Calculated properties

* cadmium telluride, P-for-Te substitution complexed with a P-for-Te substitution (PTe–PTe), charge +2, C1 symmetry, local vibrational mode: the 3rd highest of 7 found about its light atoms, shared by the defect's P and P: r²SCAN mode kinetic energy fraction on the second of the defect's two P atoms 0.65, KE(P)/KE(mode) for one of the defect's two P atoms 0.28, kinetic energy distribution (KED) fraction for one cadmium atom 2.55 Å from the defect's phosphorus 0.04, vibration angle from a ⟨110⟩ direction for the other defect P atom 9 degrees